Calculated properties

Br2 Cs1 F4 Ge1 Rb1 (I-4m2, tetragonal) / PBEsol / average ε∞ 2.370 / zero-frequency electronic refractive index (directional average) 1.539 / birefringence (ne − no) 0.077
Ag1 Cs1 Rb1 Sb1 (P2₁/m, monoclinic) / PBEsol (remark: doubtful) / average ε∞ 7.125 / zero-frequency electronic refractive index (directional average) 2.669
Li2 P1 Rb1 S1 Se3 (Cm, monoclinic) / r²SCAN / average ε∞ 4.250 / zero-frequency electronic refractive index (directional average) 2.062
Cs1 I1 O4 (I4₁/amd, tetragonal) / SG4 / average ε∞ 2.540 / zero-frequency electronic refractive index (directional average) 1.594 / birefringence (ne − no) 0.001